V_O with added H near the a-HfO2/a-In2O3 interface, 0.0 Å into the a-HfO2 from interface 1
functional: HISS
remark: one site in one model; the defect moves or rebonds away from this site; a lower structure may be missing; the passivant doesn't stay bonded at the defect; its depth differs with its charge; not checked against measurements
defect passivation energy, H2 molecule reference, mid-gap Fermi level of amorphous In2O3 (negative = energy released): -1.98 eV

Si on Ga's site with added H near the interface of Si3N4 on the polar faces of GaN, distance from interface 1 0.8 Å, within GaN, (0001) Ga-face in contact with Si3N4
functional: HSE06
remark: one site in one model; its depth differs with its charge; not checked against measurements
reaction energy ΔE of passivation by atom exchange with H2 molecules, for a Fermi level in the middle of the GaN band gap (ΔE < 0 if exothermic): -0.90 eV

O vacancy with added 2 H near the interface of Hf0.5Zr0.5O2/SiO2 on Si(001), 0.1 Å into amorphous Hf0.5Zr0.5O2 from interface 2 = first SiO2/Hf0.5Zr0.5O2 boundary
functional: HISS
remark: one site in one model; the defect moves or rebonds away from this site; includes a wider rearrangement of the stack; a lower state of another sort isn't counted; a lower structure may be missing; not checked against measurements
reaction energy ΔE for passivation with a reservoir of H2 molecules (Fermi level in the middle of the silicon band gap, negative when exothermic): -0.68 eV

Si dangling bond (backed by two Si and one Ge) with added H near the interface of nitrided SiO2 on Si0.75Ge0.25(110) strained to Si, located in Si0.75Ge0.25, interface 1 at a distance of 0.7 Å
functional: r2SCAN
remark: one site in one model; a lower structure may be missing; the same calculation in HSE06 missed its lab check
reaction energy ΔE of passivation by atom exchange with H2 molecules, for a Fermi level in the middle of the Si0.75Ge0.25 band gap (ΔE < 0 if exothermic): -1.10 eV

V_O with added H near the a-HfO2/a-InGaZnO4 interface, 6.3 Å into the a-InGaZnO4 from interface 1
functional: r2SCAN
remark: one site in one model; a nearby site is lower; a lower state of another sort isn't counted; a lower structure may be missing; the passivant doesn't stay bonded at the defect; includes a wider rearrangement of the stack; its depth differs with its charge; not checked against measurements
defect passivation energy, H2 molecule reference, mid-gap Fermi level of amorphous InGaZnO4 (negative = energy released): -1.47 eV

V_O with added H near the a-La2O3/a-SiO2 interface, 6.1 Å into the a-La2O3 from interface 1
functional: r2SCAN
remark: one site in one model; a nearby site is lower; a lower state of another sort isn't counted; a lower structure may be missing; the passivant doesn't stay bonded at the defect; its depth differs with its charge; not checked against measurements
defect passivation energy, H2 molecule reference, mid-gap Fermi level of amorphous La2O3 (negative = energy released): -1.02 eV

B on Si's site with added H near the SiO2/Si(001) interface, model 3, depth in Si = 7.7 Å, relative to interface 1
functional: HISS
remark: one site in one model; not checked against measurements
reaction energy ΔE for passivation with a reservoir of H2 molecules (Fermi level in the middle of the silicon band gap, negative when exothermic): 0.38 eV

O vacancy with 2 H atoms added near the interface between amorphous Al2O3 and β-Ga2O3(-201), 3.1 Å into the a-Al2O3 from interface 1
functional: r2SCAN
remark: one site in one model; a lower structure may be missing; the passivant doesn't stay bonded at the defect; its depth differs with its charge; not checked against measurements
passivation reaction energy (negative if exothermic) exchanging atoms with H2 molecules (Fermi level at mid-gap of β-Ga2O3): -1.30 eV

(N_O + H) near the a-SiO2/a-InGaZnO4 interface (model 2), 3.5 Å into the a-InGaZnO4 from interface 2
functional: HSE06
remark: one site in one model; includes a wider rearrangement of the stack; not checked against measurements
defect passivation energy, H2 molecule reference, mid-gap Fermi level of amorphous InGaZnO4 (negative = energy released): -1.92 eV

V_O with added H near the a-Hf0.5Zr0.5O2/a-SiO2 interface, 1.2 Å into the a-Hf0.5Zr0.5O2 from interface 1
functional: HSE06
remark: one site in one model; a nearby site is lower; a lower state of another sort isn't counted; a lower structure may be missing; the passivant doesn't stay bonded at the defect; includes a wider rearrangement of the stack; not checked against measurements
defect passivation energy, H2 molecule reference, mid-gap Fermi level of amorphous Hf0.5Zr0.5O2 (negative = energy released): -0.91 eV

N vacancy with added H near the interface of SiO2 on the polar faces of GaN, distance from interface 1 3.9 Å, within GaN, (0001) Ga-face in contact with SiO2
functional: HSE06
remark: one site in one model; the passivant doesn't stay bonded at the defect; not checked against measurements
reaction energy ΔE of passivation by atom exchange with H2 molecules, for a Fermi level in the middle of the GaN band gap (ΔE < 0 if exothermic): 0.09 eV

O dangling bond (backed by one Si) with added H near the interface of SiO2 on Si0.5Ge0.5(001) strained to Si, 5.5 Å into the a-SiO2 from interface 1
functional: HISS
remark: one site in one model; a lower structure may be missing; the same calculation in HSE06 missed its lab check
reaction energy ΔE of passivation by atom exchange with H2 molecules, for a Fermi level in the middle of the Si0.5Ge0.5 band gap (ΔE < 0 if exothermic): -2.29 eV